Calculated properties

formula	method	remark	result
Ni(100) [Fm-3m]/AlF3(01-12) [R-3c] stack	r2SCAN+rVV10	this method failed a lab check: work of separation	work of separation 0.53 J/m²
Fm-3m NiSi2(110) on Pmc21 AlGaN2(100) [wurtzite (11-20)]	r2SCAN+rVV10	this method failed a lab check: work of separation	work of separation 2.13 J/m²
Cmcm V2B3(010) on Pm-3m TbHg(110)	r2SCAN+rVV10	-	work of separation 3.16 J/m²; shortest distance across 2.73 Å; contact potential 0.53 eV
V5Si3(101) [I4/mcm]/Nb3S4(10-10) [P63/m] stack	r2SCAN+rVV10	-	work of separation 2.43 J/m²; shortest distance across 2.25 Å; contact potential 0.73 eV
Rb2HgO2(110) [I4/mmm]/Nb2O5(100) [C2/c] stack	r2SCAN+rVV10	-	work of separation 1.23 J/m²; shortest distance across 2.18 Å; interface dipole -3.13 eV
TaN(11-20) [P-6m2]/AlF3(01-12) [R-3c] stack	r2SCAN+rVV10	this method failed a lab check: work of separation	work of separation 1.07 J/m²
Si3N4(10-10) [P31c]/MgSe(100) [Fm-3m] stack	r2SCAN+rVV10	-	work of separation 1.32 J/m²; shortest distance across 2.00 Å; interface dipole -0.50 eV
Mo(110) on WSi-ended W5Si3(110) (W5Si3 structure)	r2SCAN+rVV10	this method failed its lab check	work of separation 4.97 J/m²; work of adhesion (at most twice the metal's surface energy) 4.97 J/m²; contact angle 62 degrees
Cr2AlC(0001) [P63/mmc]/Pd5B2(100) [C2/c] stack	r2SCAN+rVV10	-	work of separation 4.43 J/m²; shortest distance across 2.48 Å; contact potential -0.38 eV
BL La2GeI2	r2SCAN+rVV10	-	work of separation 0.197 J/m²; shear stiffness 7.4 GPa/nm; gap between the layers' outermost nuclei 3.410 Å
CrB-type TaB(101)–Sr(111) interface	r2SCAN+rVV10	-	work of separation 1.94 J/m²; work of adhesion (at most twice the metal's surface energy) 0.86 J/m²; contact angle 0 degrees; spacing 2.37 Å
F-43m CdS(110) on F-43m YPtSb(110)	r2SCAN+rVV10	-	work of separation 1.13 J/m²; shortest distance across 2.56 Å; interface dipole 0.90 eV